Compound	Case	Functional	Remark	Computed band gap [eV]
bilayer of GaSe-type GaInS2 (S-In-Ga-S from the bottom) on PtSe2 in AbC AbbA stacking	sites lettered from the bottom, anions in capitals, strained to a common lattice	HSE06 on r2SCAN+rVV10 geometries	not checked against measurements	1.9